First-principles data

At the optB88-vdW level, TaNbAs2 (Pmm2) shows an enthalpy of formation of -0.5 eV atom⁻¹. According to PBE, Te2MoO9 (P4/mmm, No. 123) (pressurized to 2.5 GPa) has an average volume per atom of 14 Å³/atom.